monoclinic C3H8ClNO4 (space group P21/c, no. 14) (under an applied pressure of 2 GPa) was studied in DFT (LDA), where its electron band mass equals 1.36 m_0.